Computed values

Within PBEsol, orthorhombic Ag4Cu3In3 (space group Amm2, orthorhombic) (remark: doubtful) is found to have a longest In–neighbour distance in the first coordination sphere of 3.494 angstrom.